Calculated properties

When V_Ga near the interface of pseudomorphic Al0.25Ga0.75N on GaN(0001) (in Al0.25Ga0.75N, 1.0 Å from interface 2 (GaN (000-1), N face, against Al0.25Ga0.75N), 4 N neighbours) is calculated with TASK (remark: one site in one model; the defect moves or rebonds away from this site; a broken-symmetry spin state; the same calculation in HSE06 missed its lab check), the effective correlation energy U (charge +1) is 0.38 eV. We ran r2SCAN+rVV10//rev-vdW-DF2 on the reaction MoH2Cp2* → MoH2(Cp)* + (Cp)* on Si-terminated tetragonal MoSi2(112) precovered with 7.3 H per nm² (simulation cell of 1.65 nm² in the surface plane) (remark: the same calculation in rev-vdW-DF2 missed its lab check on clean surfaces' barriers; the surface itself rearranges; the layer rearranges into a higher form than its reference, and a lower one may exist; DFT didn't follow the whole path) and found that its activation barrier from the adsorbed reactant is 2.27 eV and its energy of the transition state relative to the gas-phase reactant is 0.71 eV. When Al on Si's site next to F on O's site in ZrSiO4 [I41/amd] (charge -1, spin 1/2, about Cs symmetry, nucleus: O with 1 Si at 1.62 Å and 2 Zr at 2.14 to 2.27 Å, 2.27 Å from the atom with the most spin) is calculated with HSE06, the isotropic ¹⁷O hyperfine coupling a is 1.55 MHz, the axial ¹⁷O hyperfine coupling b (A∥ = a + 2b) is -0.66 MHz, the quadrupole coupling eQVzz/h of ¹⁷O is -3.20 MHz, the field-gradient asymmetry η is 0.51, the net spin on the atom (in its Voronoi cell) is 0.010 electrons and the net p spin on the atom (in its PAW sphere) is -0.001 electrons. We ran r2SCAN+rVV10 on wurtzite ZnO with Cd on 8.33% of the cation sites ((0001) film at -3% biaxial strain, one quasi-random Zn44Cd4O48 cell, single domain) (remark: this method missed its lab check) and found that its piezoelectric constant d33,f of a clamped film (along its normal) is 3.72 pm/V. When near-interface O vacancy in HfSiO4/Si(001) (7.1 Å into the amorphous HfSiO4 from interface 1, the upper (001) face of Si against HfSiO4, total charge +1, reaction: H in the O vacancy → the vacancy + H on a nearby anion) is calculated with r2SCAN + harmonic transition-state theory (remark: one path at one site in one model; only H's modes are counted; no tunnelling; not checked against measurements), the kinetic isotope effect on the forward rate, hydrogen over deuterium (at 125 °C) is 2.6 and the kinetic isotope effect on the forward rate, hydrogen over deuterium (at 400 °C) is 1.9. We ran PBEsol on HSE06 geometries on substitutional C on the O site adjacent to substitutional F on the O site in baddeleyite (zirconium dioxide) (charge 0, spin 1/2, on the O site with 4 Zr at a mean 2.21 Å and the O site with 3 Zr at a mean 2.09 Å, about C1 symmetry, nucleus: O with 4 Zr at 2.15 to 2.30 Å, 2.59 Å from the atom with the most spin) (remark: this charge is never the stable one) and found that its isotropic ¹⁷O hyperfine coupling a is -17.7 MHz, its axial ¹⁷O hyperfine coupling b (A∥ = a + 2b) is -10.8 MHz, its quadrupole coupling eQVzz/h of ¹⁷O is -1.28 MHz and its net spin on the atom (in its Voronoi cell) is 0.073 electrons. When C on Ga's site with added H near the interface of SiO2 on the polar faces of GaN (3.7 Å into the GaN from interface 1, the Ga face, (0001), of GaN against SiO2) is calculated with HSE06 (remark: one site in one model; the passivant doesn't stay bonded at the defect), the net spin moment (charge state +1) is 1 μB and the largest Hirshfeld spin of one atom, on C (charge state +1) is 0.47 μB. We ran HISS on near-interface O interstitial in Si4O5N2/Si(001) (0.6 Å into the Si from interface 1, bonded to 2 Si at charge 0, Fermi level at the VBM of Si, against O2 molecules) (remark: one site in one model; not checked against measurements) and found that its formation energy (charge 0) is -4.93 eV.